Formula; System; Theory; Remark; Bader charge on the attacked Zr atom [e]; Leaving O Bader charge [e]
ZrO₂ in the amorphous state; reaction Zr-O + H2 → Zr-H + H-O of one molecule with one Zr-O bond, at one 2.01 Å bond picked for a low transition state, with the attacked Zr bonded to 7 O, and the leaving O to 2 Zr at an angle of 150° to the bond, before the molecule comes; r²SCAN+rVV10; a learned potential made the glass; 2.67; -1.24